Relaxed structures from a DFT study of HfCp2Cl2 adsorbed on bare θ-TaN(0001), ending in Ta

They can include metastable forms and reference structures, such as a clean host or a free molecule. Learned potentials proposed many of the starting structures, and made any amorphous part.

A slab (C10Cl2H10HfN36Ta48), relaxed in r2SCAN+rVV10 with the first 36 atoms held:
107
Lattice="10.1499 0 0 -5.0749 8.79 0 0 0 30" pbc="T T F"
Ta 0 0 5
Ta 5.075 0 5
Ta 2.537 1.465 5
Ta 7.612 1.465 5
Ta 0 2.93 5
Ta 5.075 2.93 5
Ta -2.537 4.395 5
Ta 2.537 4.395 5
Ta 0 5.86 5
Ta 5.075 5.86 5
Ta -2.537 7.325 5
Ta 2.537 7.325 5
N 3.383 0 6.44
N 8.458 0 6.44
N 0.846 1.465 6.44
N 5.921 1.465 6.44
N -1.692 2.93 6.44
N 3.383 2.93 6.44
N 0.846 4.395 6.44
N 5.921 4.395 6.44
N -1.692 5.86 6.44
N 3.383 5.86 6.44
N -4.229 7.325 6.44
N 0.846 7.325 6.44
Ta 0 0 7.88
Ta 5.075 0 7.88
Ta 2.537 1.465 7.88
Ta 7.612 1.465 7.88
Ta 0 2.93 7.88
Ta 5.075 2.93 7.88
Ta -2.537 4.395 7.88
Ta 2.537 4.395 7.88
Ta 0 5.86 7.88
Ta 5.075 5.86 7.88
Ta -2.537 7.325 7.88
Ta 2.537 7.325 7.88
N 0.845 1.464 9.322
N 5.921 1.466 9.322
N 3.381 2.929 9.324
N 8.456 2.93 9.322
N 0.846 4.393 9.323
N 5.918 4.396 9.322
N -1.692 5.861 9.324
N 3.382 5.86 9.326
N 0.848 7.324 9.322
N 5.919 7.324 9.324
N -1.692 8.788 9.323
N 3.383 8.788 9.324
Ta 5.081 0 10.764
Ta 10.148 0 10.763
Ta 2.537 1.459 10.768
Ta 7.612 1.465 10.769
Ta -0.006 2.925 10.765
Ta 5.073 2.932 10.766
Ta 2.537 4.395 10.77
Ta 7.609 4.397 10.766
Ta 0.003 5.858 10.765
Ta 5.071 5.862 10.774
Ta -2.538 7.325 10.77
Ta 2.538 7.325 10.773
N 8.447 0.001 12.191
N 0.853 1.475 12.179
N 5.923 1.47 12.182
N 3.379 2.921 12.181
N 8.448 2.934 12.187
N 0.84 4.384 12.177
N 5.919 4.388 12.188
N -1.689 5.865 12.179
N 3.375 5.866 12.203
N -4.223 7.321 12.193
N 0.845 7.322 12.192
N -1.679 8.783 12.187
Ta 5.082 2.916 13.641
Ta 0.02 2.974 13.641
Ta 2.516 4.348 13.643
Ta 7.6 4.387 13.641
Ta -0.032 5.855 13.637
Ta -0.023 8.776 13.627
Ta 0.025 0.037 13.656
Ta 2.564 1.493 13.659
Ta 7.595 1.484 13.656
Ta 5.083 5.866 13.654
Ta -2.504 7.309 13.654
Ta 2.521 7.335 13.711
C 8.512 0.032 15.389
C 5.251 7.276 15.522
C 3.911 6.479 15.586
H 1.762 7.266 15.59
H 8.025 0.959 15.79
C 4.911 8.731 15.75
C 2.836 7.503 15.936
H 6.081 6.932 16.144
H 3.889 5.549 16.164
H 0.199 0.431 16.645
H 1.144 5.15 16.581
H -0.332 7.204 17.455
C 1.165 5.562 17.586
C 0.37 6.637 18.053
Hf 2.733 7.419 18.154
H 2.712 4.327 18.611
Cl 7.37 0.867 18.665
C 1.98 5.121 18.654
Cl 4.893 6.969 18.961
C 0.688 6.857 19.413
C 1.69 5.926 19.785
H 0.266 7.623 20.045
H 2.162 5.851 20.753

A slab (C10Cl2H10HfN36Ta48), relaxed in r2SCAN+rVV10 with the first 36 atoms held:
107
Lattice="10.1499 0 0 -5.0749 8.79 0 0 0 30" pbc="T T F"
Ta 0 0 5
Ta 5.075 0 5
Ta 2.537 1.465 5
Ta 7.612 1.465 5
Ta 0 2.93 5
Ta 5.075 2.93 5
Ta -2.537 4.395 5
Ta 2.537 4.395 5
Ta 0 5.86 5
Ta 5.075 5.86 5
Ta -2.537 7.325 5
Ta 2.537 7.325 5
N 3.383 0 6.44
N 8.458 0 6.44
N 0.846 1.465 6.44
N 5.921 1.465 6.44
N -1.692 2.93 6.44
N 3.383 2.93 6.44
N 0.846 4.395 6.44
N 5.921 4.395 6.44
N -1.692 5.86 6.44
N 3.383 5.86 6.44
N -4.229 7.325 6.44
N 0.846 7.325 6.44
Ta 0 0 7.88
Ta 5.075 0 7.88
Ta 2.537 1.465 7.88
Ta 7.612 1.465 7.88
Ta 0 2.93 7.88
Ta 5.075 2.93 7.88
Ta -2.537 4.395 7.88
Ta 2.537 4.395 7.88
Ta 0 5.86 7.88
Ta 5.075 5.86 7.88
Ta -2.537 7.325 7.88
Ta 2.537 7.325 7.88
N 3.383 -0.001 9.322
N 0.846 1.463 9.325
N 5.921 1.464 9.324
N 3.384 2.93 9.323
N 8.457 2.927 9.322
N 0.844 4.394 9.322
N 5.919 4.394 9.324
N -1.692 5.858 9.322
N 3.382 5.862 9.323
N -4.229 7.326 9.323
N 0.847 7.325 9.324
N 3.382 8.788 9.326
Ta 10.148 0 10.771
Ta 2.542 1.468 10.768
Ta 7.612 1.461 10.773
Ta -0.002 2.927 10.765
Ta 5.074 2.929 10.77
Ta 2.533 4.4 10.763
Ta 7.611 4.39 10.766
Ta -0.001 5.859 10.768
Ta 5.074 5.864 10.766
Ta -2.531 7.322 10.766
Ta 2.537 7.326 10.772
Ta -0.001 8.789 10.764
N 3.368 0 12.182
N 0.854 1.462 12.181
N 5.92 1.473 12.192
N -1.686 2.933 12.185
N 3.381 2.943 12.184
N 0.838 4.395 12.179
N 5.912 4.394 12.18
N -1.693 5.849 12.186
N 3.386 5.861 12.192
N -4.219 7.324 12.179
N 0.849 7.314 12.191
N 3.383 8.781 12.205
Ta 7.603 1.475 13.649
Ta 0.01 2.948 13.639
Ta -2.526 4.392 13.64
Ta 2.555 4.379 13.622
Ta 5.092 5.829 13.642
Ta -2.587 7.316 13.644
Ta 0.056 0.004 13.65
Ta 5.03 0 13.658
Ta 2.495 1.473 13.662
Ta 5.068 2.961 13.654
Ta -0.006 5.835 13.653
Ta 2.537 7.307 13.704
C 0.815 7.356 15.392
C 6.291 0.919 15.518
C 7.657 0.176 15.58
H 3.027 6.724 15.571
C 0.141 8.67 15.747
H 0.258 6.471 15.793
C 2.255 7.523 15.939
H 8.472 0.635 16.147
H 6.161 1.806 16.142
H 1.705 4.759 16.676
H -0.449 8.73 16.653
H 4.239 4.629 17.532
C 2.061 5.062 17.654
Cl 5.13 7.938 17.861
C 3.395 4.97 18.116
Hf 2.858 7.386 18.051
C 1.272 5.603 18.699
H 0.214 5.818 18.65
Cl 6.742 0.342 19.069
C 3.431 5.45 19.448
C 2.117 5.838 19.81
H 4.311 5.528 20.068
H 1.816 6.265 20.754

A slab (C10Cl2H10HfN36Ta48), relaxed in rev-vdW-DF2 with the first 36 atoms held:
107
Lattice="10.1844 0 0 -5.0922 8.8199 0 0 0 30.102" pbc="T T F"
Ta 0 0 5.017
Ta 5.092 0 5.017
Ta 2.546 1.47 5.017
Ta 7.638 1.47 5.017
Ta 0 2.94 5.017
Ta 5.092 2.94 5.017
Ta -2.546 4.41 5.017
Ta 2.546 4.41 5.017
Ta 0 5.88 5.017
Ta 5.092 5.88 5.017
Ta -2.546 7.35 5.017
Ta 2.546 7.35 5.017
N 3.394 0 6.462
N 8.487 0 6.462
N 0.849 1.47 6.462
N 5.941 1.47 6.462
N -1.698 2.94 6.462
N 3.395 2.94 6.462
N 0.849 4.41 6.462
N 5.941 4.41 6.462
N -1.698 5.88 6.462
N 3.394 5.88 6.462
N -4.243 7.35 6.462
N 0.849 7.35 6.462
Ta 0 0 7.907
Ta 5.092 0 7.907
Ta 2.546 1.47 7.907
Ta 7.638 1.47 7.907
Ta 0 2.94 7.907
Ta 5.092 2.94 7.907
Ta -2.546 4.41 7.907
Ta 2.546 4.41 7.907
Ta 0 5.88 7.907
Ta 5.092 5.88 7.907
Ta -2.546 7.35 7.907
Ta 2.546 7.35 7.907
N 3.395 -0.001 9.355
N 0.849 1.469 9.357
N 5.941 1.469 9.356
N 3.395 2.94 9.355
N 8.486 2.937 9.355
N 0.847 4.409 9.354
N 5.94 4.409 9.357
N -1.698 5.878 9.355
N 3.394 5.882 9.355
N -4.243 7.351 9.356
N 0.85 7.35 9.356
N 3.394 8.819 9.358
Ta 10.183 0 10.806
Ta 2.551 1.473 10.805
Ta 7.638 1.466 10.809
Ta -0.002 2.937 10.802
Ta 5.092 2.94 10.805
Ta 2.542 4.415 10.8
Ta 7.637 4.405 10.804
Ta -0.001 5.879 10.804
Ta 5.091 5.884 10.803
Ta -2.54 7.346 10.803
Ta 2.545 7.351 10.807
Ta 0 8.819 10.799
N 3.381 0 12.224
N 0.858 1.468 12.22
N 5.939 1.477 12.232
N -1.693 2.941 12.229
N 3.393 2.953 12.225
N 0.841 4.411 12.221
N 5.932 4.409 12.221
N -1.697 5.869 12.229
N 3.396 5.883 12.234
N -4.233 7.35 12.218
N 0.852 7.343 12.232
N 3.394 8.809 12.244
Ta 0.053 0.003 13.689
Ta 5.05 0.002 13.7
Ta 2.506 1.475 13.703
Ta 7.625 1.474 13.694
Ta 0.01 2.955 13.684
Ta 5.085 2.969 13.695
Ta -2.537 4.405 13.686
Ta 2.564 4.397 13.665
Ta -0.004 5.856 13.694
Ta 5.107 5.853 13.684
Ta -2.595 7.346 13.688
Ta 2.544 7.337 13.746
C 0.817 7.371 15.443
C 7.671 0.168 15.644
C 6.31 0.908 15.584
H 3.039 6.741 15.625
H 0.251 6.479 15.842
C 0.139 8.686 15.799
C 2.259 7.538 15.997
H 8.497 0.63 16.206
H 6.176 1.803 16.209
H 1.678 4.756 16.692
H -0.473 8.745 16.701
H 4.225 4.608 17.549
C 2.037 5.049 17.681
Cl 5.118 7.928 17.953
C 3.375 4.944 18.143
Hf 2.839 7.373 18.127
C 1.245 5.57 18.74
H 0.179 5.787 18.695
Cl 6.717 0.285 19.155
C 3.412 5.399 19.489
C 2.094 5.784 19.859
H 4.298 5.461 20.116
H 1.791 6.191 20.821

A slab (C10Cl2H10HfN36Ta48), relaxed in vdW-DF2 with the first 36 atoms held:
107
Lattice="10.427 0 0 -5.2135 9.03 0 0 0 30.819" pbc="T T F"
Ta 0 0 5.137
Ta 5.214 0 5.137
Ta 2.606 1.505 5.137
Ta 7.82 1.505 5.137
Ta 0 3.01 5.137
Ta 5.214 3.01 5.137
Ta -2.606 4.515 5.137
Ta 2.606 4.515 5.137
Ta 0 6.02 5.137
Ta 5.213 6.02 5.137
Ta -2.606 7.525 5.137
Ta 2.606 7.525 5.137
N 3.475 0 6.616
N 8.689 0 6.616
N 0.869 1.505 6.616
N 6.083 1.505 6.616
N -1.738 3.01 6.616
N 3.475 3.01 6.616
N 0.869 4.515 6.616
N 6.083 4.515 6.616
N -1.738 6.02 6.616
N 3.475 6.02 6.616
N -4.345 7.525 6.616
N 0.869 7.525 6.616
Ta 0 0 8.095
Ta 5.214 0 8.095
Ta 2.606 1.505 8.095
Ta 7.82 1.505 8.095
Ta 0 3.01 8.095
Ta 5.214 3.01 8.095
Ta -2.606 4.515 8.095
Ta 2.606 4.515 8.095
Ta 0 6.02 8.095
Ta 5.213 6.02 8.095
Ta -2.606 7.525 8.095
Ta 2.606 7.525 8.095
N 3.477 -0.001 9.577
N 0.868 1.503 9.578
N 6.083 1.503 9.579
N 3.476 3.01 9.576
N 8.687 3.006 9.578
N 0.866 4.514 9.576
N 6.082 4.514 9.578
N -1.737 6.018 9.577
N 3.474 6.023 9.577
N -4.344 7.526 9.577
N 0.87 7.526 9.58
N 3.474 9.029 9.58
Ta 5.216 -0.001 11.064
Ta 10.425 0 11.063
Ta 2.613 1.508 11.06
Ta 7.819 1.499 11.073
Ta -0.004 3.006 11.06
Ta 5.214 3.009 11.061
Ta 2.6 4.522 11.055
Ta 7.819 4.509 11.061
Ta -0.001 6.02 11.065
Ta 5.213 6.026 11.058
Ta -2.597 7.521 11.061
Ta 2.605 7.527 11.07
N 3.473 0.002 12.511
N 0.879 1.499 12.498
N 6.081 1.508 12.522
N 3.471 3.027 12.498
N 8.688 3.007 12.516
N 0.856 4.515 12.504
N 6.071 4.515 12.498
N -1.734 6.005 12.511
N 3.474 6.026 12.517
N -4.328 7.526 12.498
N 0.873 7.519 12.528
N 3.472 9.016 12.534
Ta 0.067 0.004 14.012
Ta 2.558 1.514 14.025
Ta 7.804 1.506 14.044
Ta 0.004 3.026 14.015
Ta 5.194 3.058 14.014
Ta -2.595 4.509 14.015
Ta 2.626 4.492 13.989
Ta -0.003 5.988 14.029
Ta 5.236 5.986 14.011
Ta -2.658 7.52 14.016
Ta 5.159 0.009 14.069
Ta 2.617 7.496 14.084
C 0.892 7.54 15.9
C 6.516 0.876 16.034
H 3.116 6.951 16.045
C 7.864 0.15 16.074
C 0.211 8.866 16.201
H 0.341 6.665 16.295
C 2.353 7.714 16.424
H 8.691 0.616 16.605
H 6.386 1.771 16.637
H -0.441 8.941 17.063
H 1.728 4.799 17.185
H 4.296 4.681 17.968
C 2.106 5.08 18.158
C 3.464 4.996 18.581
Hf 2.872 7.483 18.623
Cl 5.155 8.182 18.574
H 0.266 5.738 19.248
C 1.33 5.56 19.253
Cl 6.759 0.144 19.659
C 3.528 5.419 19.94
C 2.209 5.768 20.357
H 4.42 5.476 20.543
H 1.926 6.132 21.332
